Calculated properties

[r2SCAN+rVV10] an O dangling bond (backed by two Al) with added H near the interface of amorphous Al2O3 on monolayer MoS2, 1.2 Å into the amorphous Al2O3 from interface 1 (remark: one site in one model; includes a wider rearrangement of the stack; a lower structure may be missing; not checked against measurements): binding energy (positive if bound) relative to interstitial H 6.5 Å into the amorphous Al2O3 (Fermi level at the VBM of monolayer MoS2) = 1.44 eV